{"formula": "clean Si(001)-(2×1) capped with a single atomic layer of As", "case": "neutral Te atom on Si's site, periodic surface cell, 2.36 nm²", "xc": "RPBE//r²SCAN+rVV10", "remark": "r2SCAN+rVV10 missed its lab check; includes a rearrangement of the surface", "ΔE_seg (L9 → L3, sub-dimer-row site), <0 favourable [eV]": -0.08, "E_seg, 9th → 4th layer, between dimer rows (negative if favorable) [eV]": -0.22}
{"formula": "diamond(001)-2×1, clean", "case": "neutral Al atom on C's site, periodic surface cell, 1.01 nm²", "xc": "r²SCAN+rVV10", "remark": "this method missed its lab check; includes a rearrangement of the surface; its electronic state is in doubt", "ΔE_seg (L9 → L3, sub-dimer-row site), <0 favourable [eV]": -5.43, "fourth-layer segregation energy under a dimer row, referenced to the ninth layer, negative if favourable [eV]": -0.83}